Simulation summary

SSiY [P3m1] / GGA-PBEsol / magnetic moment per atom 0.0 Bohr magnetons per atom
Mg$_{3}$Se$_{4}$V [Pm$\bar{3}$m], temperature: 300 / Boltzmann equation in r2SCAN+rVV10 / mean relative spectral width of the phonon modes at room temperature from Boltzmann transport theory at the r²SCAN level 1.80 % / coherence fraction κ$_{C}$/(κ$_{P}$ + κ$_{C}$) at room temperature from r2SCAN BTE calculations 2.00 %
Al$_{2}$AuCuTe$_{4}$ [I$\bar{4}$], temperature: 300, bands: hse06, carriers: electrons, doping: 19 / strained cells' stresses (r2SCAN+rVV10) / AMSET input longitudinal modulus 90 GPa
Ni2Cr2Ti2O9 [P-3c1], temperature: 300 / r2SCAN+U (remark: without scattering by spins) / phonon thermal conductivity κ$_{ph}$ in the direction where it is highest, from the Boltzmann equation with r2SCAN+U at room temperature 11.00 W/mK / orientation-averaged κ$_{ph}$ at room temperature with all elements monoisotopic (Boltzmann transport, r2SCAN with a Hubbard U correction) 10.80 W/mK / lattice thermal conductivity along the a axis at room temperature from the Boltzmann transport equation with r2SCAN+U 11.00 W/mK / b-axis lattice thermal conductivity κ$_{l}$ at room temperature from Boltzmann transport theory at the r²SCAN+U level 11.00 W/mK / c-axis lattice thermal conductivity at room temperature from the Boltzmann transport equation with r2SCAN+U 10.02 W/mK
C$_{10}$Cs$_{6}$K$_{4}$Pd$_{3}$Pt$_{2}$ [C2/m] / Boltzmann equation in r2SCAN / coherence fraction κ$_{C}$/(κ$_{P}$ + κ$_{C}$) at room temperature from r2SCAN BTE calculations 11.34 % / mean relative spectral width of the phonon modes at room temperature from Boltzmann transport theory at the r²SCAN level 4.83 % / r²SCAN-calculated mean κ$_{ph}$ at room temperature 3.17 W/mK
SiTc [P$\bar{6}$m2], spin-orbit: if heavy / r²SCAN / 300 K resistivity of 8-nm-wide square nanowires from r2SCAN, corrected for spin-orbit interaction where applicable 21.1 uOhm cm
BiNiO$_{4}$ [I4$_{1}$md] / r2SCAN+U / D$_{calc}$ 7.82 g/cm³ / E$_{compound}$ − E$_{competing}$ phases 97 meV/atom
mercurous sulfate [P2/c] / r2SCAN+rVV10 / shear modulus μ 16 GPa / Young's modulus (Y) 44 GPa
RhSi$_{2}$Y(021) [Cmcm] / r2SCAN+rVV10 / surface energy per unit area 1.8 J m⁻²
Ag$_{8}$Al$_{4}$La [I4/mcm] / GGA-PBEsol / E$_{f}$ -0.2 eV atom⁻¹
ZnGeAsP [Cc] / r2SCANh / E$_{f}$ -0.3 eV atom⁻¹
In$_{2}$O$_{5}$Si [Pnnm] / HSE / E$_{f}$ -2.1 eV atom⁻¹
Cu3AuO2 [R-3m], temperature: 600, bands: hse06, carriers: holes, doping: 19 / phonons at Γ and the response to a field (r2SCAN+U) / low-frequency dielectric constant used as input to AMSET 8.6 / effective phonon energy for polar optical scattering 30 meV
ErInO$_{3}$ [R3c] / r²SCAN / D$_{calc}$ 8.21 g/cm³ / E$_{compound}$ − E$_{competing}$ phases 46 meV/atom
CrSi12As6 [R-3] / r²SCAN / magnetic moment per atom 0.0 Bohr magnetons per atom
Dy$_{9}$F$_{11}$S$_{8}$ [P6$_{3}$/mmc] / r2SCAN+rVV10 / E$_{f}$ -3.6 eV atom⁻¹